monoclinic GeSi5N8 (Pm, No. 6), neutral Si vacancy (V_Si) (site 5 of 5), 28 atoms per supercell, pure elements as reference / DFT (PBEsol) / defect formation energy: 11.81 eV
rhombohedral AlGa2InO6 (R3, No. 146), neutral In-on-Al antisite (In_Al), 40 atoms per supercell, pure elements as reference / MACE-MPA-0 (machine-learned potential) / defect formation energy: 4.20 eV
SnC (P63mc), neutral C vacancy (site 2 of 2), 32-atom cell, C-rich / DFT (PBEsol) / defect formation energy: 0.34 eV
trigonal SnGe2SeTe2 (P3m1, No. 156), neutral Se vacancy (V_Se), 24 atoms per supercell, pure elements as reference / rev-vdW-DF2 / defect formation energy: 2.36 eV
Zn2SSe (P-4m2), neutral Zn interstitial, 32-atom cell, from the pure elements / MACE-MPA-0 (machine-learned potential) / defect formation energy: 2.19 eV
B27 TiSi, neutral C in an interstitial position (C_i), 32-atom simulation cell, Ti-rich chemical potentials / LAK (remark: doubtful: it includes the strain energy of another functional's geometry) / defect formation energy: 2.01 eV
hexagonal AlInO3 (P63/mmc, No. 194), neutral Al vacancy (V_Al), 30 atoms per supercell, pure elements as reference / DFT (PBEsol) / defect formation energy: 11.99 eV
Mg3Zn2O5 (C2/m), neutral O vacancy (next to 3 Mg and 3 Zn), 30-atom cell, from the pure elements / MACE-MPA-0+D3(BJ) (machine-learned potential) / defect formation energy: 5.77 eV
hexagonal AlGaIn2O6 (P-6m2, No. 187), neutral Li in an interstitial position (Li_i), 30 atoms per supercell, pure elements as reference / DFT-LDA (remark: doubtful: it includes the strain energy of another functional's geometry) / defect formation energy: -0.25 eV
trigonal WMoS3Se (P3m1, No. 156), neutral Se-on-Mo antisite (Se_Mo) (next to 6 S), 36 atoms per supercell, pure elements as reference / PBE+D3(BJ) / defect formation energy: 5.86 eV
rhombohedral Al2AsSb (R3m, No. 160), neutral Sb-on-As antisite (Sb_As), 28 atoms per supercell, pure elements as reference / SevenNet-0 (machine-learned potential) / defect formation energy: 0.57 eV
alpha-AlLiO2 (R-3m, No. 166), neutral Li vacancy (V_Li), biaxially strained by -0.75% in the (0001) plane ({111} in cubic notation), cell of 28 atoms, elemental reference states / DFT (PBEsol) / defect formation energy: 5.02 eV
tetragonal BiF5 (I4/m, No. 87), neutral H in an interstitial position (H_i), 24-atom simulation cell, Bi-rich chemical potentials / PBE+D3(BJ) / defect formation energy: -1.89 eV
orthorhombic LiHS (Pmc21, No. 26), neutral S vacancy (V_S) (site 1 of 2), 24 atoms per supercell, pure elements as reference / SevenNet-0 (machine-learned potential) / defect formation energy: 2.34 eV
monoclinic Ge3Si3N8 (Pm, No. 6), neutral N vacancy (V_N) (site 6 of 8), 28 atoms per supercell, pure elements as reference / PET-OMat-S (machine-learned potential) / defect formation energy: 4.08 eV
rhombohedral ZnMgO2 (R-3m, No. 166), neutral O vacancy (V_O), 28 atoms per supercell, pure elements as reference / DFT (PBE) (remark: doubtful: it includes the strain energy of another functional's geometry) / defect formation energy: 5.18 eV
Li2AgSn (F-43m), neutral Li vacancy (next to 4 Ag and 4 Li), 32-atom cell, from the pure elements / revPBE / defect formation energy: 1.33 eV
CsCl-type ZnAu, neutral Zn-on-Au antisite (Zn_Au), 32-atom simulation cell, Zn-rich chemical potentials / r2SCAN meta-GGA / defect formation energy: 0.05 eV
Bi3SbTe6, neutral Te vacancy (V_Te) (site 5 of 6) in a sheet, 20 atoms per supercell, pure elements as reference / DFT-LDA / defect formation energy: 1.33 eV
HfSeTe (P3m1), neutral Hf vacancy, 27-atom cell, from the pure elements / MACE-MPA-0 (machine-learned potential) (remark: doubtful: it includes the strain energy of another functional's geometry) / defect formation energy: 4.53 eV
tetragonal Co6NbAl (P4/mmm, No. 123), neutral Al-on-Nb antisite (Al_Nb), 32 atoms per supercell, pure elements as reference / DFT-LDA / defect formation energy: 0.39 eV
cubic TaKO3, neutral K vacancy (V_K), 35 atoms per supercell, pure elements as reference / DFT (PBEsol) / defect formation energy: 4.48 eV
rhombohedral PtSn3S7Se (R3m, No. 160), neutral Pt-on-Sn antisite (Pt_Sn), 24 atoms per supercell, pure elements as reference / DFT (PBEsol) / defect formation energy: -0.11 eV
trigonal VHfN2 (P3m1, No. 156), neutral interstitial N (N_i), in-plane strain: +2.4% biaxial, plane: (0001), cell size: 36 atoms, μi = μi(pure element) / PET-OMAD-S (machine-learned potential) / defect formation energy: 2.73 eV
monoclinic GeSi2N4 (P21/m, No. 11), neutral Ge-on-Si antisite (Ge_Si) (site 2 of 2), 28 atoms per supercell, pure elements as reference / PET-MAD-S 1.6+D3(BJ) (machine-learned potential) / defect formation energy: 2.72 eV
SnGeO4 (P2/c), neutral O vacancy (next to 1 Ge and 2 Sn), 24-atom cell, from the pure elements / SevenNet-0 (machine-learned potential) / defect formation energy: 4.27 eV
orthorhombic Ti2WHfO8 (Cmm2, No. 35), neutral Ti vacancy (V_Ti) (site 2 of 2), 24 atoms per supercell, pure elements as reference / r2SCAN meta-GGA (remark: doubtful: it includes the strain energy of another functional's geometry) / defect formation energy: 4.29 eV
ZrAs (Fm-3m), neutral O interstitial, 32-atom cell, Zr-rich / DFT (PBE) / defect formation energy: -1.82 eV
trigonal Ag3Ca3AsP2 (P3, No. 143), neutral P vacancy (V_P) (next to 6 Ag and 3 Ca), 27 atoms per supercell, pure elements as reference / SevenNet-l3i5 (machine-learned potential) / defect formation energy: 1.39 eV
monoclinic Zr2HfN3 (P21/m, No. 11), neutral N vacancy (V_N) (next to 3 Hf and 3 Zr), 24 atoms per supercell, pure elements as reference / DFT (PBEsol) / defect formation energy: 3.68 eV
rhombohedral Mo3WTa3 (R3m, No. 160), neutral Ta vacancy (V_Ta) (site 1 of 3), 28 atoms per supercell, pure elements as reference / PET-OMAD-S (machine-learned potential) / defect formation energy: 3.99 eV
trigonal GaInN2 (P3m1, No. 156), neutral In-on-Ga antisite (In_Ga) (site 1 of 4), 48 atoms per supercell, pure elements as reference / PBE+D3(BJ) (remark: doubtful: it includes the strain energy of another functional's geometry) / defect formation energy: 1.12 eV